Simulation summary

LDA predicts that monoclinic Sb₂SSe₂ (space group Cm) has a bulk modulus B of 49 GPa.
r2SCAN+SOC predicts that the (101̄0) face of β-niobium hemicarbide (space group P3̄1m) (20.2 Å thick film) has a N(E) within ~0.2 eV of EF of 0.475 states/eV per atom.
GGA-PBEsol gives the (110) face of cubic MnWTa₂ (space group Fm3̄m) (11.1 Å thick film) a computed bandgap energy of 0.00 eV.
r²SCAN predicts that a neutral vacancy on the carbon sublattice (VC) in hexagonal AuTa₄SiC₂ (space group P6̄m2) (supercell size: 32 atoms, reference: pure elements) has an E_f of 2.59 eV.
GGA-PBEsol predicts that the (100) face of orthorhombic Sn₂Ge₃C (space group Imm2) (3.9 Å thick film) has a computed minimum direct band gap of 0.766 eV.
GGA-PBEsol gives a neutral Zn vacancy (site 4 of 5) in Cd2HgZn5S8 (space group P1) (32-atom cell, from the pure elements) an E_f of 3.96 eV.
GGA-PBEsol predicts that gold-site gallium (GaAu) in tetragonal AgAuHf (space group P4/nmm) (1/8 substitution) has a N(E) within ~0.4 eV of EF of 0.416 states/eV per atom.
GGA-PBEsol predicts that monoclinic CrCuBaTeS₂ (space group P2₁/m) has a maximum atom-resolved spin moment of 2.851 μB and a ΔE_mix vs. P21/m BaCuCrTe₃ and P21/m BaCuCrS₃ of 34.44 meV atom⁻¹.
r2SCAN-L predicts that tetragonal SnGa₂Te (space group I4̄2d) has a formation energy per atom of -0.18 eV atom⁻¹.
r²SCAN predicts that gallium-site mercury (HgGa) in tetragonal Ga₂YLa (space group P4/mmm) (1/16 substitution) has a N(E) within ~0.4 eV of EF of 0.542 states/eV per atom.
mBEEF predicts that a neutral vacancy on the niobium sublattice (VNb) in 2H-niobium(IV) telluride (24-atom simulation cell, Te-rich chemical potentials) (remark: doubtful: it includes the strain energy of another functional's geometry) has an E_f of 1.23 eV.
HSE06 predicts that a (101) film of YNi2Cu4 (about 8 Å thick (on the ordered crystal's own axes), with Ag for the outermost Cu) has a N(E) within ~0.2 eV of EF of 0.343 states/eV per atom.
r²SCAN predicts that molybdenum-site tungsten (WMo) (site 2 of 4) in a sheet of Mo₄TiS₈Se₂ (1/8 substitution) (remark: doubtful) has an E_vac − E_CBM of 5.66 eV.
r²SCAN predicts that the (10-10) surface of MoVC2 (space group P-3m1) (7.4 Å film) has an E_vac − EF of 4.58 eV.
r²SCAN predicts that Fe substituting for Cu (site 3 of 3) in Mg3IrCu2 (space group P-3m1) (1 in 12) (remark: doubtful) has a N(E) within ~0.4 eV of EF of 0.345 states/eV per atom.
Measurements on SiO2 (quartz, P3121) find a band gap of 9.0 eV (approximate). LDA gives orthorhombic silicon(IV) oxide (space group P2₁2₁2₁) a computed widest DOS gap near the Fermi level EF of 5.481 eV and a computed E_LUMO − E_HOMO of 5.481 eV.